{"formula": "clean Si(111)-2×2 with adatoms", "case": "reaction BCl3(g) → BCl2* + Cl* (dissociative adsorption; BCl2 goes to the Si rest atom and Cl to the Si adatom) at an adatom and the nearest rest atom (bare Si and bare Si), calculated in a cell of 1.54 square nanometers", "xc": "transition-state theory on HSE06-D3(BJ)//r2SCAN+rVV10", "remark": "r2SCAN+rVV10 missed its lab check on barriers", "decadic logarithm of the unimolecular rate constant (s⁻¹) for reaction of the adsorbed complex at 400 °C": 11.0, "decadic logarithm of the unimolecular rate constant (s⁻¹) for reaction of the adsorbed complex at 600 °C": 11.4, "decadic logarithm of the unimolecular rate constant (s⁻¹) for reaction of the adsorbed complex at 800 °C": 11.6, "decadic logarithm of the unimolecular rate constant (s⁻¹) for reaction of the adsorbed complex at 1000 °C": 11.8}
{"formula": "dimer-reconstructed Ge(100)-(2×1) surface with each dimer atom capped by one Cl", "case": "etch step (*Ge)2GeCl2 → the surface without it + GeCl2(g) (GeCl2 leaving; once the site has reacted with 1 HCl), simulation cell with a 1.28 nm² cross-section parallel to the surface", "xc": "transition-state theory on r2SCAN+rVV10", "remark": "this method missed its lab check on barriers; a lower path may exist; includes the strain of a crowded layer; the products lie above the transition state", "log10 of the rate coefficient for barrier crossing in s⁻¹ at 25 °C": -10.3, "log10 of the rate coefficient for barrier crossing in s⁻¹ at 250 °C": 0.4, "log10 of the rate coefficient for barrier crossing in s⁻¹ at 600 °C": 6.1}
{"formula": "α-cristobalite SiO2(101) with 4.9 single silanols per nm²", "case": "reaction O-MoCl4* + H2O → O-MoCl3(OH)* + HCl (co-reactant's ligand exchange; following O-H* + MoCl5 → O-MoCl4* + HCl; the grafted Mo is bonded to one O of the surface), 1.63 nm² cell", "xc": "transition-state theory on RPBE//r2SCAN+rVV10", "remark": "r2SCAN+rVV10 missed its lab check on barriers; a lower path may exist; the products lie above the transition state", "log k (base 10, s⁻¹) referenced to the adsorbed state, T = 400 °C": 6.9}
{"formula": "H-covered Si(110) surface, apart from the reacting sites", "case": "reaction F* + H* → HF(g) (recombinative desorption) at two bonded surface atoms (Ge-F and Ge-H), cell cross-section 1.25 nm² parallel to the surface", "xc": "transition-state theory on RPBE//r2SCAN+rVV10", "remark": "r2SCAN+rVV10 missed its lab check on barriers", "log10 of the rate coefficient for crossing the barrier, in s⁻¹, at 400 °C": -1.2, "log10 of the rate coefficient for crossing the barrier, in s⁻¹, at 600 °C": 2.1, "log10 of the rate coefficient for crossing the barrier, in s⁻¹, at 800 °C": 4.2, "log10 of the rate coefficient for crossing the barrier, in s⁻¹, at 1000 °C": 5.7}
{"formula": "Si₀.₇₅Ge₀.₂₅(001)-(2×1), clean surface", "case": "reaction Si2H6(g) → Si2H5* + H* (dissociative adsorption) at the two atoms of one dimer (bare Si and bare Si), cell cross-section 2.41 nm² parallel to the surface", "xc": "transition-state theory on rev-vdW-DF2//r2SCAN+rVV10", "remark": "r2SCAN+rVV10 missed its lab check on barriers; one random arrangement of the alloy", "log k (base 10, s⁻¹) referenced to the adsorbed state, T = 800 °C": 10.4, "log k (base 10, s⁻¹) referenced to the adsorbed state, T = 1000 °C": 10.6}